formula, space group, case, functional, result
Hf5N2, C2/c, dilute Li solute, DFT-r2SCAN, dilute heat of solution of Li 1.67 eV; heat of solution of lithium at its solubility limit 1.67 eV; volume change per Li solute atom -3.4 Å3
Cu3Ag4, R-3m, -, DFT-r2SCAN, ΔE_f 0.10 eV/atom